rhombohedral Mg2GeSiO6 [R3] by PBEsol -> low-frequency dielectric constant 10.1
MgF2 [Pbcn] by PBE -> low-frequency dielectric constant 5.8; vs observed: MgF2 (phase not stated): static permittivity 5.5 (at radar frequencies)